At the HSE06 on r2SCAN geometries level, an O atom (neighbours Ga at 1.79 Å (which has 4 O), Ga at 1.82 Å (4 O), In at 2.55 Å (4 O); 2.3 Å from the defect) at an O vacancy (charge 0; the missing O was bonded to 2 In and 1 Ga; nearest metals In at 1.0 Å, In at 2.2 Å, Ga at 2.9 Å, Ga at 3.4 Å and Zn at 3.7 Å) in non-crystalline InGaZnO<sub>4</sub> formed by cooling at 270 kelvin per picosecond (remark: such values missed their lab check; a learned potential made the glass; the structure isn't a minimum in HSE06) shows a quadrupole coupling C_Q of ¹⁷O of -6.23 MHz and a field-gradient asymmetry η of 0.54.

According to transition-state theory on r2SCAN+rVV10, MoCl5 adsorbed on a full inhibitor layer of diethyl disulfide (bound by Et2S2 → 2 C2H5S*; 2.7 per nm²) on W(110) (clean surface) (1.48 nm² cell) (remark: not checked against measurements; the inhibitors move aside, over an unknown barrier; with estimated vibrations) has a Arrhenius activation energy of molecular desorption (400 °C) of 3.87 eV, a log10 of the prefactor of molecular desorption in s⁻¹ (400 °C) of 18.7, a log10 of the rate constant of molecular desorption in s⁻¹ (250 °C) of -18.7, a log10 of the rate constant of molecular desorption in s⁻¹ (400 °C) of -10.3 and a log10 of the rate constant of molecular desorption in s⁻¹ (550 °C) of -5.0.